Simulation summary

Task: estimate the DFT-PBE result for HfO₁₂Pb₄Ti₂Zr (I4mm) (remark: doubtful: it includes the strain energy of another functional's geometry).
Answer: energy of mixing from Pb2ZrTiO6 and Pb2HfTiO6 in the P4mm structure 0.420 meV/atom